Q: What does r2SCAN+rVV10 give for a surface Si atom (bonded to 4 O; 2.8 Å below the surface's top heavy atom; one of 4 alike) of OCH₃-functionalized α-cristobalite SiO₂(101) (4.9 groups/nm²)?
A: The shortest bond length Si-O is 1.61 Å and the longest bond length Si-O is 1.62 Å.